{"formula": "amorphous indium zinc oxide with an atomic In:Zn ratio of 2:1", "case": "24 Zn atoms, defect-free, quenched sample 3", "xc": "DFT (r2SCAN)", "remark": "such values missed their lab check; a learned potential made the glass", "overall mean magnitude of the ⁶⁷Zn NMR quadrupolar coupling C_Q [MHz]": 23.0, "mean absolute ⁶⁷Zn quadrupolar coupling constant C_Q over the 19 sites coordinated by 4 O atoms [MHz]": 23.1, "mean absolute ⁶⁷Zn quadrupolar coupling constant C_Q over the 4 sites coordinated by 5 O atoms [MHz]": 15.2}
{"formula": "amorphous multicomponent oxide with In, Ga and Zn cations in a mole ratio of 3:2:1", "case": "12 Zn atoms, defect-free, quenched sample 4", "xc": "HSE06 on r²SCAN geometries", "remark": "such values missed their lab check; a learned potential made the glass", "overall mean magnitude of the ⁶⁷Zn NMR quadrupolar coupling C_Q [MHz]": 21.0, "mean absolute ⁶⁷Zn quadrupolar coupling constant C_Q over the 7 sites coordinated by 4 O atoms [MHz]": 25.2, "mean absolute ⁶⁷Zn quadrupolar coupling constant C_Q over the 5 sites coordinated by 5 O atoms [MHz]": 15.1}
{"formula": "amorphous In-Ga-Zn oxide (In:Ga:Zn = 4:1:1)", "case": "12 Zn atoms, defect-free, quenched sample 5", "xc": "HSE06 on r²SCAN geometries", "remark": "such values missed their lab check; a learned potential made the glass", "overall mean magnitude of the ⁶⁷Zn NMR quadrupolar coupling C_Q [MHz]": 17.7, "mean absolute ⁶⁷Zn quadrupolar coupling constant C_Q over the 6 sites coordinated by 4 O atoms [MHz]": 19.7, "mean absolute ⁶⁷Zn quadrupolar coupling constant C_Q over the 6 sites coordinated by 5 O atoms [MHz]": 15.7}
{"formula": "amorphous multicomponent oxide with In, Ga and Zn cations in a mole ratio of 1:3:6", "case": "42 Zn atoms, defect-free, quenched sample 6", "xc": "HSE06 on r²SCAN geometries", "remark": "such values missed their lab check; a learned potential made the glass", "overall mean magnitude of the ⁶⁷Zn NMR quadrupolar coupling C_Q [MHz]": 22.1, "mean absolute ⁶⁷Zn quadrupolar coupling constant C_Q over the 37 sites coordinated by 4 O atoms [MHz]": 22.5, "mean absolute ⁶⁷Zn quadrupolar coupling constant C_Q over the 4 sites coordinated by 5 O atoms [MHz]": 20.3}